SrPdF6 in R-3
functional: r2SCAN shifted to the HSE06 gap
static refractive index n(0): 1.63
ε∞: 2.66
n(589 nm): 1.66
Δn (long-wavelength limit): 0.018
birefringence at 589 nm: 0.020
reciprocal dispersive power: 33